Calculated properties

According to PBEsol ΔSCF on r2SCAN+rVV10 geometries, a C atom (in a molecule with no bond to the surface; bonded to 3 H and C; one of 4 alike) of intact adsorbed SiH3(NiPr2) on hydroxylated α-cristobalite SiO2(101) (single silanols, 4.9 OH/nm²) (surface coverage 0.61 nm⁻²) (remark: its lab check passed, but had no case like this) has an EB(C 1s) (adsorbate-free surface E_vac = 0, calibrated to one experimental line) of 290.27 eV.
According to r2SCAN-D4//ωB97X-D3(BJ), the gas-phase reaction C6H5NH2 + SiH(NH2)3 → H2 + Si(NH2)3(NHC6H5) (second reactant: a molecular model of a hydride on nitride; surface modeled: silicon nitride) (remark: not checked against measurements) has an enthalpic barrier at 298 K from infinitely separated reactants along the singlet reaction path of 124.9 kJ/mol.
According to r2SCAN+rVV10, antipolar orthorhombic Pbca HfO2 (epitaxially strained to the (011) plane of the polar phase at +2% biaxial strain, in its own lowest-energy orientation) has an effective coordination number of hafnium of 6.8, a mean bond length at Hf sites of 2.151 Å, an effective coordination number of oxygen of 3.5 and a mean bond length at O sites of 2.149 Å.
According to r2SCAN+rVV10//rev-vdW-DF2, the reaction cyclo[CCCH2CH2CH(O)CHCH2CH2]* → cyclo[CCCH2CH2CCH(O)CH2CH2]* + H* on Ir(211) (remark: the same calculation in rev-vdW-DF2 missed its lab check) has an activation energy (Ea) relative to the adsorbed reactant state of 0.82 eV.
According to rev-vdW-DF2 with HSE06 band edges, the Ta interstitial in PZT 50/50 (Pb2ZrTiO6) [R3m, no. 160] (μi = μi(pure element) for every species) (remark: a lower state may be missing; the guest may have taken a host atom's site; an unsure finite-size correction; not checked against measurements) has an E_form (EF at midgap) of -1.95 eV and a thermodynamically stable charge state at EF = E_VBM + Eg/2 of 5 e.
According to RPBE//rev-vdW-DF2, C2H4-covered Si-terminated MnP-type RhSi(011) (cell setting b < a < c) (A = 1.58 nm²) (remark: not checked against measurements; the surface itself rearranges; at best metastable in rev-vdW-DF2; a forced packing, past saturation) has an integral adsorption energy per adsorbate at 6.9 nm⁻² (negative if bound) of 0.68 eV.
According to LAK ΔSCF on r2SCAN geometries, a random atom in amorphous In-Ga oxide (In:Ga = 1:1) (defect-free) (remark: not checked against measurements; a learned potential made the glass) has a ΔEB(O 1s) relative to the O average in the defect-free film (mean of the 3 sites coordinated to 3 In) of -0.59 eV, an O 1s core-level shift (CLS) from the mean O 1s binding energy of the defect-free film, averaged over the 5 sites with 3 In and 1 Ga nearest neighbours of 0.20 eV and an O 1s core-level shift (CLS) from the mean O 1s binding energy of the defect-free film, averaged over the 8 sites with 1 In and 2 Ga nearest neighbours of 0.24 eV.
According to ωB97X-D3(BJ), the formation of WO(SiH2Cl)Cl3 from WOCl4 and SiH2 via gas-phase insertion has an entropy of reaction at 298 K and 1 bar of -149.3 J/(mol K) and a zero-point energy correction to the reaction enthalpy of 17.6 kJ/mol.
According to DD-PBE0 + transition-state theory with r2SCAN prefactors, oxygen vacancy (V_O) in a-In2O3 (S5 (180-atom structural model)) (remark: a learned potential made the glass; not checked against measurements) has an Arrhenius activation energy of the defect diffusivity (q = +2, 100–400 °C) of 1.14 eV and a log10 of the diffusion pre-exponential factor D0 in cm²/s, charge state +2, 100 to 400 °C of -1.7.
At the ωB97X-D3(BJ) level, gaseous MoCl3(NCMe)2⁻ (quintet, in loosely held pieces, anion of: bis(acetonitrile)trichloromolybdenum) shows a zero-point vibrational energy of 2.646 eV.
At the LC-ωPBE-D3(BJ)/SMD//B3LYP-D4 level, oxidative attack by aqueous peroxyacetic acid on the Ge–H bond of the Ge model cluster GeH(GeH3)F-H (1 M etchant, +3 explicit H2O, multi-step oxidation) (remark: this method missed its lab check; no saddle was found, so a constrained structure stands in for it) shows a relative Gibbs energy of TS1 (Ge-O formation, 25 °C, separated reactants taken as zero) of 29.5 kJ/mol.
According to PBEsol ΔSCF on r2SCAN+rVV10 geometries, a C atom (in C5CrO5; bonded to O and Cr, and to 2 Ru of the surface) of reacted Cr(CO)6 (split into C5CrO5 (on Al and Ru) and CO (on Al and Ru)) on clean RuAl(110) (surface coverage 1.00 nm⁻²) (remark: not checked against measurements; other products may be lower) has a carbon 1s binding energy plus the work function of the adsorbate-free surface, relative to the 1s binding energy of carbon bonded to oxygen and chromium in Cr(CO)6 vapor of -3.35 eV.
At the rev-vdW-DF2 level, the reaction MoO2F2* → MoO2F* + F* on Mo(111) (remark: this method missed its lab check; no saddle, as the path falls straight to the products) shows an energy of the highest point on the proposed path relative to the adsorbed reactant of 0.26 eV and a barrier along the proposed path, relative to the gas-phase reactant of -5.24 eV.
According to r²SCAN, Sr-substituted polar orthorhombic Hf0.5Zr0.5O2 with Sr on 6.25% of cation sites and 3.12% of the O sites vacant to compensate it (single-domain (001) epitaxial film at 0% in-plane biaxial strain, single Hf15Zr15Sr2O62 SQS, 1 ∥ long axis, 3 ∥ polarization defined relative to the fluorite phase) (remark: not checked against measurements) has an elastic tensor component C11 of 337 GPa, an elastic tensor component C22 of 348 GPa, an elastic tensor component C33 of 356 GPa, an elastic tensor component C23 of 115 GPa, an elastic tensor component C13 of 105 GPa and an elastic tensor component C12 of 130 GPa.
According to ωB97X-D3(BJ), gaseous Nb(SiCl2F)F4 has a magnitude of the dipole moment of 1.19 D.
At the ωB97M-V//ωB97X-D3(BJ) level, the gas-phase dissociation ZrCl2(OMe)2⁻ → ZrCl(OMe)2⁻ + Cl (remark: not checked against measurements) shows a dissociation energy at 0 K of 5.00 eV.
At the r2SCAN molecular dynamics level, the recoil ejection of SiF from the surface of Si0.5Ge0.5(100)-(2×1), with one H on each dimer atom, then modified (H replaced by F: 1.6 per nm²) (single 7.469 eV recoil event, entire SiF fragment knocked perpendicularly away from the surface, initially held by 3 Si–Ge bonds with its Si atom 1.53 Å lower than the highest atom, lateral cell area 1.22 nm², 0 K) shows an E_kin,⊥(SiF) at t = 10.3 fs of 6.39 eV, an E_kin,⊥(SiF) at t = 20.8 fs of 4.43 eV, an E_kin,⊥(SiF) at t = 32.8 fs of 2.95 eV, an E_kin,⊥(SiF) at t = 49.3 fs of 2.22 eV, an E_kin,⊥(SiF) at t = 65.8 fs of 1.76 eV and an E_kin,⊥(SiF) at t = 86.8 fs of 1.24 eV.
At the r²SCAN level, an O atom (bonded to 1 In and 2 Ga at 1.89 to 2.12 Å) in amorphous In-Ga-Zn oxide (In:Ga:Zn = 3:2:1) (defect-free, quenched sample 2) (remark: such values missed their lab check; a learned potential made the glass) shows a ¹⁷O quadrupole coupling constant (C_Q) of 3.49 MHz and a quadrupole asymmetry parameter η of 0.62.
According to transition-state theory with Eckart tunneling on PBE0-D3(BJ)//ωB97X-D3(BJ), the gas-phase reaction WF6 + Si(NH2)4 → W(NHSi(NH2)3)F5 + HF (second reactant: a molecular model of an amino group; surface modeled: silicon nitride) (remark: not checked against measurements; another of the model's groups binds in the highest saddle, which may lie too low) has a log10(k∞/cm³ molecule⁻¹ s⁻¹) at 100 °C of -23.8, a log10(k∞/cm³ molecule⁻¹ s⁻¹) at 200 °C of -22.1, a log10(k∞/cm³ molecule⁻¹ s⁻¹) at 300 °C of -20.9 and a log10(k∞/cm³ molecule⁻¹ s⁻¹) at 400 °C of -20.1.
At the RPBE on r2SCAN geometries level, Au on Ta's site in amorphous Ta50Si20N30 (mean over sites) (remark: not checked against measurements; a learned potential made the glass; some hops differ from the host atom's; only 2 sites gave a value; sites were chosen for an easy hop of the host's atom) shows a vacancy binding energy, Eb, with a neighbouring Ta vacancy (positive if attractive) of 0.66 eV.
At the transition-state theory on rev-vdW-DF2//r2SCAN+rVV10 level, the reaction EtOH → C2H5O* + H* (by C-H scission; EtOH = ethanol) on clean (111) facet of Pt (1.07 nm² slab cell, gas phase at 10 Pa) (remark: this method missed its lab check on sticking probabilities; its electronic state is in doubt) shows an activation energy of the reaction from the adsorbed state, from the local Arrhenius slope at 250 °C of 0.46 eV, a decadic logarithm of the rate coefficient in s⁻¹ for reaction out of the adsorbed state at 250 °C of 8.8, a lg(k_rev/s⁻¹), T = 250 °C of 4.9 and a log10 of the reaction probability at 250 °C of -2.3.
At the r²SCAN level, a Ga atom (bonded to 5 O at 1.82 to 2.28 Å) in a-InGaZnO4 (defect-free, melt-quenched sample 2) (remark: such values missed their lab check; a learned potential made the glass) shows a ⁷¹Ga quadrupole coupling C_Q (eQV_zz/h) of 23.1 MHz and a quadrupole asymmetry parameter η of 0.71.
According to transition-state theory on rev-vdW-DF2//r2SCAN+rVV10, the reaction MoCl5 → MoCl4* + Cl* at a full inhibitor layer of acetic acid (bound by AcOH → C2H3O2* + ½ H2; 6.7 per nm²) on clean (111) facet of Cu (1.48 nm² slab cell, gas phase at 10 Pa) (remark: not checked against measurements; the adsorbed precursor is ionized, so this holds only at about one per cell; the inhibitors move aside, over an unknown barrier; with estimated vibrations) has an activation energy of the reaction from the adsorbed state, from the local Arrhenius slope at 400 °C of 1.44 eV, a decadic logarithm of the rate coefficient in s⁻¹ for reaction out of the adsorbed state at 400 °C of 1.6 and a log10 of the forward turnover frequency in s⁻¹ at 400 °C, neglecting the reverse reaction of -4.9.
At the ωB97M-V//ωB97X-D3(BJ) level, the gas-phase dissociative electron attachment e⁻ + InMe2(vinyl) → InMe(vinyl) + CH3⁻ (remark: not checked against measurements) shows a thermodynamic threshold energy at 0 K of 2.70 eV.
At the transition-state theory on optB88-vdW//r2SCAN+rVV10 (no better than guessing on published processes) level, the initial uptake of RuO4 after the inhibitor bis(dimethylamino)dimethylsilane (100 Pa; a full layer wherever it stays) on clean TiN(100) slab versus an a-Si3N4 slab with mixed termination (4.3 NH2 + 4.3 NH per nm²) (precursor partial pressure 10 Pa) (remark: r2SCAN+rVV10 missed its lab check on sticking probabilities; first steps on ideal surfaces, not a film's selectivity; one patch of a glass that a learned potential made; the slab has a lower form; this approach missed its lab check on selectivity; uptake on TiN(100) may be too high) shows a base-10 logarithm of the TiN(100)-to-Si3N4 uptake rate ratio at 150 °C of 7.9 and a base-10 logarithm of the TiN(100)-to-Si3N4 uptake rate ratio at 250 °C of 7.3.
At the optB88-vdW//rev-vdW-DF2 level, HfBr4 adsorbed on the Si-terminated HfSi(210) surface (b < c < a) (remark: the same calculation in rev-vdW-DF2 missed its lab check on binding energies) shows a harmonic-oscillator adsorption free energy at 10 Pa, 200 °C of -1.39 eV, a harmonic-oscillator adsorption free energy at 10 Pa, 300 °C of -1.11 eV and a harmonic-oscillator adsorption free energy at 10 Pa, 400 °C of -0.84 eV.
According to r²SCAN, an O atom (bonded to 3 In; 1.61 Å from the defect) at interstitial H (charge -1; as a hydroxyl; nearest metals In at 2.8 Å, In at 2.8 Å, In at 2.9 Å, In at 3.0 Å and In at 3.1 Å) in amorphous InGaZnO_x (In/Ga/Zn molar ratio 2/1/1) (remark: such values missed their lab check; a learned potential made the glass; it may ionize in a larger cell; metals trap two of the electrons, and in HSE06 such forms are almost never as stable as charge +1; includes a lasting rearrangement of the glass; the sign means little, as η is near 1) has a ¹⁷O quadrupole coupling constant (C_Q) of -2.67 MHz and a quadrupole asymmetry parameter η of 0.93.
At the r²SCAN level, iridium interstitial in amorphous W64B20N16 (relaxed from the largest voids, site-averaged) (remark: a learned potential made the glass) shows a QB(Ir) at the TS of the lowest-Ea hop of -0.72 e, a Bader volume of Ir at the saddle point of the lowest-barrier hop of 17.3 Å³, a magnetic moment on Ir at the transition state for the lowest-energy-barrier hop of 0.0 Bohr magnetons and a minimum Ir–neighbour separation at the saddle point of the most facile hop of 2.03 Å.
At the HISS level, interstitial H near the interface of amorphous HfO2 on amorphous SiO2 (2.3 Å into the amorphous SiO2 from interface 2, bonded to 1 O at charge +1, bonded to 1 Si at charge -1) (remark: one site in one model; not converged with the cell's size; its depth differs with its charge; the same calculation in HSE06 missed its lab check) shows an ε(+1/-1) − E_VBM, a-HfO2 of 4.35 eV.
At the r2SCAN-D4//PBE0-D3(BJ) level, the gas-phase reaction SnH3(OtBu) → SnH2 + tBuOH (remark: not checked against measurements) shows a HTS − H_reactants at 298 K, single step of 173.7 kJ/mol.
At the LDA on r2SCAN geometries level, the cubic stacking inclusion, four layers thick, on (0001) in gallium nitride (GaN) [P63mc, no. 186] (for the two interfaces together) shows a fault-induced potential step ΔV (electron potential energy), crossing towards the cation face of -0.352 eV.
At the r2SCAN+rVV10 level, cubic zinc-blende Al0.75Sc0.25N with 2.08% of the cations substituted by Lu (fully relaxed, single Al35Sc12LuN48 SQS) shows an average QTAIM atomic charge of Al of 2.48 e, an average QTAIM atomic charge of Sc of 1.86 e, an average QTAIM atomic charge of Lu of 1.88 e and an average QTAIM atomic charge of N of -2.32 e.